SCAN predicts that nickel gold antimonide (Ni$_{2}$AuSb) (space group No. 225) has a calculated energy band gap of 0.00 eV. In the lab, unstrained SnS2 (CdI2 type, P-3m1) shows a band gap of 2.22 eV (single crystal, 300 K, indirect, allowed transitions, optical absorption). PBE+D3 predicts that 2H-SnS2 (space group P-3m1) (-3.6% uniaxial strain along [1-100], other dimensions held) has a calculated energy band gap of 1.21 eV. HSE06@PBE gives Sn$_{3}$GeSi$_{2}$N$_{8}$ (space group No. 6) ((100)-plane biaxial strain: +2%) a calculated energy band gap of 2.14 eV. TPSS gives In2AlAsSb2 (space group F222) (+3% biaxial strain in the (001) plane) a calculated energy band gap of 0.00 eV. In experiments on Si0.70Ge0.30 (alloy, amorphous), the optical gap is 1.5 eV (film, hydrogenated (a-Si1-xGex:H)). DFT (r2SCAN) predicts that Ge3Si7 (space group Imm2) (+1.5% biaxial strain in the (001) plane) has a calculated energy band gap of 0.51 eV. DFT (PBE) predicts that tin germanide (Sn$_{3}$Ge$_{5}$) (space group No. 215) (constrained to the Sn$_{3}$Si$_{5}$ lattice) has a calculated energy band gap of 0.00 eV. DFT (r2SCAN) gives strontium titanium tin oxide (Sr$_{2}$TiSnO$_{6}$) (space group No. 225) a calculated energy band gap of 3.64 eV. WC predicts that hafnium zirconium titanium nitride (HfZrTiN$_{3}$) (space group No. 156) ((0001)-plane biaxial strain: +0.5%) has a calculated energy band gap of 0.00 eV.